{"compound": "LaYBi2", "space_group": "R-3m", "method": "GGA-PBEsol", "volume per atom [Å^3/atom]": 33}
{"compound": "La3Pt2Cu4 (110) surface", "space_group": "C2/m", "system": "7.9 Å thick film", "method": "r²SCAN", "DOS within ~0.2 eV of EF [states/eV per atom]": 0.587}
{"compound": "K2MgCoH6", "space_group": "P-3m1", "system": "(11-20) surface, 11.5 Å film", "method": "HSE", "remark": "doubtful: it includes the strain energy of another functional's geometry", "surface energy γ [J/m2]": 0.2}
{"compound": "Li2InSbSe4", "space_group": "I-4m2", "system": "(100) surface, 8.4 Å film", "method": "PET-MAD-S 1.6 (machine-learned potential)", "surface energy γ [J/m2]": 0.3}
{"compound": "Zr4C2SO", "space_group": "C2/m", "method": "vdW-DF2", "DOS within ~0.4 eV of EF [states/eV per atom]": 0.312}
{"compound": "CaRuBN", "space_group": "P4/nmm", "system": "point defect C_N, site fraction 1/8", "method": "r²SCAN", "lattice parameter along the a axis [Å]": 3.592, "c lattice constant [Å]": 8.075, "d_avg (doped site to nearest atom) [Å]": 1.431, "atomic volume change ΔΩ/Ω0 [%]": 0.799}
{"compound": "Cu2ZrSSeTe", "space_group": "C2/m", "method": "PET-OMAD-S+D3(BJ) (machine-learned potential)", "lowest optical-branch frequency at the BZ center (negative for an imaginary mode) [cm⁻¹]": 47.12}
{"compound": "MgBeSe2 (010) surface", "space_group": "Cm", "system": "7.7 Å thick film", "method": "GGA-PBEsol", "surface energy γ [J/m2]": 0.4}
{"compound": "KCO2H", "space_group": "Cmcm", "method": "r²SCAN", "volume per atom [Å^3/atom]": 14}
{"compound": "CoPtZn2", "space_group": "Fm-3m", "system": "(110) surface, 4.2 Å film", "method": "HSE", "calculated band gap Eg [eV]": 0.0}
{"compound": "MnCoO4", "space_group": "C2/m", "system": "sheet, 3 layers", "method": "rVV10", "remark": "doubtful", "cleaving energy [J/m2]": 0.5}
{"compound": "TlHgInCl6", "space_group": "P312", "system": "point defect Cl_i⁰, periodic cell with 27 atoms", "method": "HSE", "remark": "doubtful", "calculated widest band gap in the vicinity of the Fermi level [eV]": 1.976}
{"compound": "Zr2MoGe2 (100) surface", "space_group": "P4/mbm", "system": "10.2 Å thick film", "method": "optPBE-vdW", "E_vac − EF [eV]": 4.1}
{"compound": "Cu2MoCl6", "space_group": "R3", "system": "sheet, layer number N = 1", "method": "rVV10", "cleaving energy [J/m2]": 0.3}
{"compound": "La4PtSeS2", "space_group": "Imma", "method": "HSE", "DOS within ~0.4 eV of EF [states/eV per atom]": 0.515}
{"compound": "ordered Mg2In2.5Ga0.5 (001) surface", "space_group": "P-1", "system": "13.5 Å thick film", "method": "LDA", "remark": "doubtful", "DOS within ~0.2 eV of EF [states/eV per atom]": 0.381}
{"compound": "Sb2Te3", "system": "point defect S_Te (3-fold site) in a sheet, site fraction 1/36", "method": "HSE", "calculated widest band gap in the vicinity of the Fermi level [eV]": 1.058, "calculated energy separation between the highest filled and lowest empty states [eV]": 1.058}
{"compound": "InGaSSe", "space_group": "Pmn21", "system": "(100) surface, 3.9 Å film", "method": "HISS", "calculated smallest valence-to-conduction band gap at the same k-point [eV]": 2.132}
{"compound": "Sn3Si13", "space_group": "R3m", "system": "neutral Sn vacancy (site 2 of 3), 48-atom cell, Si-rich", "method": "LDA", "remark": "doubtful: it includes the strain energy of another functional's geometry", "defect formation energy [eV]": 3.6}
{"compound": "Y4PSe2S", "space_group": "P2/m", "system": "point defect Br_S, site fraction 1/4", "method": "r2SCAN+SOC", "DOS within ~0.4 eV of EF [states/eV per atom]": 0.382}
{"compound": "SiO2", "space_group": "Ama2", "system": "point defect S_O (site 1 of 3), site fraction 1/32", "method": "HSE", "substitutional energy [eV]": 3.7}
{"compound": "Ge (100) surface", "space_group": "P43212", "system": "slab thickness 14.8 Å, H-passivated", "method": "GGA-PBEsol", "surface energy γ relative to the bulk crystal and gas-phase H2 [J/m2]": 0.503}
{"compound": "Cu2CdSiS4", "space_group": "Pmn21", "system": "Cl substituting for S (site 1 of 3), 1 in 16", "experiment": "undoped Cu2CdSiS4 (orthorhombic, Pmn21): band gap 2.45 eV", "method": "r2SCAN+D3(BJ)", "calculated widest band gap in the vicinity of the Fermi level [eV]": 1.241, "calculated energy separation between the highest filled and lowest empty states [eV]": 0.000}
{"compound": "Mg3ZrPt2", "space_group": "Pmc21", "system": "neutral Mg vacancy (next to 6 Mg, 4 Pt and 2 Zr), 24-atom cell, from the pure elements", "method": "r²SCAN", "defect formation energy [eV]": 1.6}
{"compound": "Co2P2O7 (010) surface", "space_group": "P21/c", "system": "14.5 Å thick film", "method": "HSE", "remark": "not the ground state", "surface energy γ [J/m2]": 0.6}
{"compound": "HfCoSi3 (100) surface", "space_group": "Cmmm", "system": "5.7 Å thick film", "method": "r2SCAN+rVV10", "E_vac − EF [eV]": 4.8}
{"compound": "LaIrRhO6", "space_group": "P312", "method": "MACE-MPA-0 (machine-learned potential)", "remark": "not the ground state", "modulus of rigidity (Hill average) [GPa]": 42.21, "Young's modulus (Voigt–Reuss–Hill average) [GPa]": 114.4, "largest normal-mode wavenumber at the simulation cell's Brillouin-zone center [cm⁻¹]": 614.6, "mixing enthalpy with respect to P-31m LaIr2O6 and P-31m LaRh2O6 [meV atom⁻¹]": -25.41, "Poisson's ratio (Voigt–Reuss–Hill average)": 0.355, "aggregate compressional wave velocity VP [km s⁻¹]": 5.150}
{"compound": "In6TaVO8", "space_group": "Pmm2", "method": "HSE", "volume per atom [Å^3/atom]": 20}
{"compound": "TiNb5Ta2C6", "space_group": "Amm2", "method": "PET-OMAD-S (machine-learned potential)", "volume per atom [Å^3/atom]": 12}
{"compound": "PtAgO2 (110) surface", "space_group": "C2/m", "system": "8.8 Å thick film", "method": "HSE", "ionization potential (IP) [eV]": 6.3}
{"compound": "La2Cu2GeSn", "space_group": "P-6m2", "system": "point defect Ge_Sn⁰, 24-atom cell, chemical potentials of the pure elements", "method": "GGA-PBEsol", "defect formation energy [eV]": -0.2}
{"compound": "AgGaP2Se5S", "space_group": "P1", "method": "r2SCAN+D3(BJ)", "volume per atom [Å^3/atom]": 23}